TaVGa2 (space group Pm) was studied in RPA@r²SCAN (remark: doubtful: the cell and its end members may not have kept one structure), where its enthalpy of mixing ΔH_mix from the Cmcm end members TaGa and VGa equals 69.60 meV/atom.